Simulation summary

With B3LYP-D4/C-PCM, we obtain for the first intermediate in the aqueous oxidation of the Si-Sb bond of SiH2(OH)-SbH2 (a cluster model of antimony-doped silicon) by H2O2 with F⁻ (3 further explicit waters, etchant at 1 mol/L, its parts already together, multistep oxidation; at this point: adduct) a Si-Sb distance (bond to the leaving group) of 2.797 Å.
Calculations on the intermediate in the aqueous oxidation of the Si-Sb bond of SiF3-SbH2 (a cluster model of antimony-doped silicon) by peracetic acid (3 further explicit waters, etchant at 1 mol/L, multistep oxidation; at this point: adduct) with B3LYP-D4/C-PCM yield a Si-Sb distance (bond to the leaving group) of 2.623 Å, a Si-O distance (new bond) of 1.803 Å and an angle between the new bond and the bond to the leaving group of 85 degrees.